| compound | space group | functional | result |
|---|---|---|---|
| Na2ScGaBr6 | R3, No. 146 | r²SCAN+rVV10 shifted to the HSE06 gap | refractive index at long wavelengths 1.94; electronic permittivity 3.77; refractive index at 589 nm 2.03; birefringence at long wavelengths 0.002; birefringence at 589 nm 0.007; Abbe number 14 |
| MgZr3NiIr2Al2 | Amm2, No. 38 | r2SCAN meta-GGA | elastic constant (C44) 64.3 GPa; elastic constant (C55) 86.8 GPa; elastic constant (C66) 87.3 GPa |
| EuRuGe | P4/nmm, No. 129 | r2SCAN meta-GGA | site moments (Eu) 6.80 μB; site moments (Ru) -0.11 μB |
| Sr3Cu4Au2 | C2/m | r2SCAN meta-GGA | interband ε2 (0.5 eV) 40; interband ε2 (0.75 eV) 20; interband ε2 (1 eV) 9.2; interband ε2 (1.25 eV) 9.7; interband ε2 (1.5 eV) 14; interband ε2 (2 eV) 9.8 |